Formula, Space group, Case, Method, Density of states within about 0.4 eV of the Fermi level [states/eV per atom]
TiNb₂As, "P1, no. 1", "neutral Nb-on-As antisite defect, supercell of 32 atoms", r2SCAN+SOC, 0.792
BaSrRhO₃, "C2/m, no. 12", -, DFT-r2SCAN, 0.369
A15 Nb₃Rh, -, "Li incorporated on the Rh sublattice, 1 in every 8 substituted", DFT-r2SCAN, 0.835
fcc Pd, -, "Nb at a substitutional site, 1 in every 27 substituted", r2SCAN+SOC, 1.364
Zr4NiSn, P4/mcc, -, AM05, 1.229
Rh₃CuAl₂, "P4/mmm, no. 123", "neutral Rh vacancy (14-fold site), supercell of 24 atoms", DFT-HSE06, 0.295
ZrSnSe₄, -, "Ga incorporated on the Sn sublattice in a sheet, 16.7% Ga-doped", HSE12s, 0.278
NbTi₅C₆, "P-3m1, no. 164", "neutral C vacancy (site 2 of 3), supercell of 48 atoms", DFT-r2SCAN, 0.229